formula & symmetry & case & functional & remark & result \\
\hline
diamond (C) & - & Geᵢ diffusion, path: the lowest for long-range travel, charge 0 & DFT-PBEsol & a change of spin could lower the barrier; the same calculation in r2SCAN missed its lab check & migration volume (positive if pressure raises the barrier) 1.2 Å³; biaxial strain sensitivity of the activation energy for migration, (001) plane, tension positive, signed minimum over orientations -377 meV/%; strain derivative of the migration barrier for biaxial strain in the (001) plane (tensile positive), maximum over orientations 227 meV/%; (∂Em/∂ε)_min over orientations, uniaxial stress along [110], tension positive -347 meV/%; max. dE_m/dε over orientations (uniaxial stress ∥ [110], tensile ε > 0) 288 meV/% \\
clean W(110) & - & isopropoxodimethylaluminium adsorbed on a full inhibitor layer of butanethiol (bound by BuSH → C4H9* + S* + ½ H2; 2.7 per nm²), 1.48 nm² cell, gas at 10 Pa & transition-state theory on optB88-vdW//r2SCAN+rVV10 & not checked against measurements; with estimated vibrations & base-10 logarithm of the equilibrium fractional coverage of the intact adsorbate at 250 °C, without reactions -7.9 \\
gas-phase dissociation Ni(EtCp)⁺ → Ni⁺ + EtCp & - & - & ωB97M-V//ωB97X-D3(BJ) & not checked against measurements; unsure, as CCSD(T) disagrees; a ground state's spin is unsure & energy of dissociation at 0 K 3.64 eV \\
gas-phase ion-pair process e⁻ + Sb(NH₂)₃ → Sb(NH₂)₂⁺ + NH₂⁻ + e⁻ & - & - & r2SCAN-D4//ωB97X-D3(BJ) & not checked against measurements & thermodynamic threshold (T = 0 K) 8.65 eV \\
TiO₂:Zr (α-PbO₂ structure, 4 Zr_Ti in the 8-f.u. cell) & - & one quasi-random cell, stress-free, space group P1 & r2SCAN+rVV10 & not checked against measurements; the α-PbO2-type cell is partly reconstructed; the α-PbO2-type cell's phonons weren't tested & average bond length at the Ti sites 1.946 Å; effective coordination number (ECoN) of Ti 5.5; average bond length at the Zr sites 2.115 Å; effective coordination number (ECoN) of Zr 6.1 \\
methylated a-SiO₂ (SiOCH model) with 2.8 Si-CH₃ and 1.4 OH per nm² & - & reaction O-[C3H9Si]* + CoCp2 → O-Co(C5H5)* + [C3H9Si]C5H5 (CoCp2 = bis(cyclopentadienyl)cobalt) at a full inhibitor layer of (dimethylamino)trimethylsilane (bound by SiMe3(NMe2) + H* → SiC3H9* + C2H7N; 0.7 per nm²), 1.45 nm² cell, gas at 10 Pa & transition-state theory on rev-vdW-DF2//r2SCAN+rVV10 & not checked against measurements; a higher saddle may lie on the way; from a constrained structure, not a true saddle; one patch of a glass that a learned potential made; the slab may have a lower form; with estimated vibrations & log10 of the first-order rate constant for reaction of the adsorbed species, in s⁻¹, at 250 °C -14.5 \\
gaseous BH3(PMe3) & - & name: trihydrido(trimethylphosphine)boron & ωB97X-D3(BJ) & - & B–H distance (center to ligand) 1.218 Å; d(B–P) 1.898 Å; H-B-H bond angle 113 °; ∠H–B–P 105 ° \\
NiCp2 adsorbed on β-Si3N4(0001) with 6.0 NH2 and 6.0 NH per nm² & - & coverage 0.67 per nm², intact & ωB97M-V//r2SCAN+rVV10 & not checked against measurements & adsorption energy (negative if bound) -0.57 eV \\
pristine Cu(111) compared to a-SiO₂ with a surface OH density of 4.1 per nm² & - & initial uptake of HfCl4 after the inhibitor hexafluoroacetylacetone (enol) (100 Pa; a full layer wherever it stays), precursor at 10 Pa & transition-state theory on r2SCAN+rVV10 (no better than guessing on published processes) & this method missed its lab check on sticking probabilities; first steps on ideal surfaces, not a film's selectivity; one patch of a glass that a learned potential made; the slab has a lower form; this approach missed its lab check on selectivity; uptake on Cu(111) is rough & log10 of the uptake rate ratio of Cu(111) to SiO₂ at 150 °C -6.6; log10 of the uptake rate ratio of Cu(111) to SiO₂ at 250 °C -5.8; log10 of the uptake rate ratio of Cu(111) to SiO₂ at 350 °C -5.8 \\
wurtzite-type GaN with boron substituted on 8.33% of the cation sites & - & (0001) film at +1% biaxial strain, one quasi-random Ga44B4N48 cell & HSE06 on r2SCAN+rVV10 geometries & this method missed its lab check & theoretical bandgap energy (counting any defect levels) 3.4 eV \\
reaction Al(CH2CHCH2)(N(CH3)2)2* → Al(N(CH3)2)2* + CH2CHCH2* on Al/Rh-terminated RhAl(110) & - & - & r2SCAN+rVV10//rev-vdW-DF2 & the same calculation in rev-vdW-DF2 missed its lab check & forward barrier Ea,fwd, referenced to the adsorbed reactant 0.61 eV; apparent activation energy relative to the gas-phase reactant -2.88 eV \\
AlPt & P2₁3 & freestanding 0.95-nm-diameter nanowire oriented along the [110] direction, 34 atoms per repeat, as Al17Pt17 & DFT-r2SCAN & partly reconstructed from the ideal cut & mean bond-length relaxation (d_relaxed − d_ideal)/d_ideal from the ideal cut -1.3 %; greatest width of the nanowire between atomic centres 8.6 Å \\
reaction SiHI* → SiI* + H* on CsCl-type RuSi(110) & - & - & non-spin-polarized r2SCAN+rVV10//rev-vdW-DF2 in VASP & the same calculation in rev-vdW-DF2 missed its lab check; these minima needn't be the lowest & forward energy barrier measured from the nearest reactant-side minimum along the reaction path 0.316 eV; reverse barrier from the local minimum just after the transition state 0.296 eV \\
Y-substituted rutile TiO₂ (8-f.u. supercell, 2 Y_Ti, 1 oxygen vacancy) & - & lowest arrangement found, (110) film at 0% biaxial strain, space group Imm2 & DFT-PBEsol & not checked against measurements; for one orientation of the dopants & total-energy difference (strained minus stress-free cell) 0.0 meV per formula unit; ½(σ11 + σ22) in the film plane (positive when tensile) 0.0 GPa \\
zinc-blende AlAs & F-43m & Zr on Al's site, charge +1, no free-carrier scattering, 1e20 defects/cm³ & PBEsol (partly with r2SCAN force constants) + T-matrix and Boltzmann transport & the same calculation in r2SCAN missed its lab check on dopants that give free carriers; the defect's scattering is probably a little low & LTC at room temperature with the defect modelled solely by changes in interatomic force constants 30.2 W m⁻¹ K⁻¹ \\
Al & Fm-3m & (111) cleavage with Ta replacing Al atoms at the fracture plane, 3.63 Ta per nm² or 1 per 4 primitive cells of the plane, neutral cell, cut between atomic planes 2.30 Å apart, with Ta in the crystal before cleaving & DFT-r2SCAN & - & Bader charge on Ta -0.81 e; minimum Ta-Al distance 2.824 Å; expansion perpendicular to the sheet 0.02 Å \\
layered hexagonal (held flat) Al0.75Sc0.25N with Ga on 8.33% of the cation sites & - & stress-free, one quasi-random Al32Sc12Ga4N48 cell & DFT (LDA) & - & a lattice parameter 3.377 Å; lattice constant c 4.232 Å \\
m-HfO₂(-111) with 2.3 terminal and 2.3 bridging OH nm⁻², after Cl substitution of 4.6 OH nm⁻² & - & reaction OH(surface) + HCl(g) → Cl(surface) + H2O(g), 1.31 nm² cell & r2SCAN+rVV10 & not checked against measurements & average reaction energy from zero to this coverage -0.29 eV; coverage-averaged reaction energy, 3.1 nm⁻² → this coverage -0.04 eV \\
the aqueous conversion of [Cu(C4H4O5)(H2O)5] (octahedral, doublet, ligand bound by 1 carboxyl O, protonated at alcohol O) to [Cu(C4H4O5)(H2O)3] (octahedral, doublet, ligand bound by 1 alcohol OH and 2 carboxyl O, protonated at coordinated alcohol O) & - & balanced by liquid water; ligand, in any protonation state: L-malate & PBE0-D3(BJ)/SMD//B3LYP-D4 with no outer waters & not checked against measurements & ΔG° at 25 °C -16.0 kJ mol⁻¹ \\
Zn+Nb co-substituted GaN in the zinc blende structure (cation site fractions: Zn 8.33%, Nb 4.17%) & - & stress-free, one quasi-random Ga42Zn4Nb2N48 cell & HSE06 on r2SCAN+rVV10 geometries & this method missed its lab check & theoretical bandgap energy (counting any defect levels) 2.2 eV \\
Bi2Te3-type In₂Te₃ & R-3m & r2SCAN structure & LAK + Boltzmann transport with a constant mean free path & the same calculation in r2SCAN missed its lab check; without dispersion, so weakly bound layers or chains may lie too far apart; so anisotropic that a polycrystal's value can lie far from the mean & initial slope dρ_H/dB of the ordinary Hall resistivity for B ∥ a at 295 K (negative if electron-like) -2.32 ×10⁻¹⁰ m³/C; ordinary weak-field Hall coefficient at 295 K with the field along the c axis (negative for electron-like carriers) -25.3 ×10⁻¹⁰ m³/C; orientation-averaged normal Hall coefficient at 295 K (low field, negative for n-type conduction) -9.99 ×10⁻¹⁰ m³/C \\
GaSb & F-43m & substitutional Sb on the Ga sublattice at an anti-phase boundary on (110), charge 0, relative to its site in the bulk & r2SCAN (VASP) & not checked against measurements; the reference site may not be converged & E_seg (1.0 Å from the fault midplane, coordinated by 1 Ga + 3 Sb) -0.132 eV; segregation energy at a site with 4 antimony neighbours, 3.3 Å from the fault centre -0.073 eV; segregation energy at a site with 4 antimony neighbours, 5.4 Å from the fault centre 0.026 eV \\
(10-10) 180° domain wall in wurtzite GaN & - & the zigzag inversion boundary IDB*, at +2% biaxial strain across the polar axis & r2SCAN+rVV10 & this method missed its lab check & dilation across the domain wall 5 pm \\
gas-phase reaction Si(OtBu)4 + NH3 → Si(NH2)(OtBu)3 + tBuOH & - & - & transition-state theory on ωB97M(2)//PBE0-D3(BJ) & not checked against measurements; the barrier from the reactants' complex may be much higher & log10 of the pseudo-first-order rate coefficient (s⁻¹) at 200 °C under 100 Pa of the co-reactant -16.6; log10 of the pseudo-first-order rate coefficient (s⁻¹) at 300 °C under 100 Pa of the co-reactant -13.3; log10 of the pseudo-first-order rate coefficient (s⁻¹) at 400 °C under 100 Pa of the co-reactant -10.9 \\